Q: What does RPBE ΔSCF on r²SCAN+rVV10 geometries give for a surface Ru atom (bonded to 6 Al and 4 Ru, and to Zr of the adsorbate; 0.2 Å below the adsorbate-free surface's top heavy atom) beside intact adsorbed ZrCl4 on RuAl(110) (clean surface) (coverage 1.00 per nm²) (remark: its lab check passed, but had no case like this)?
A: The Ru 3d5/2 binding energy shift relative to the substrate peak is 0.27 eV.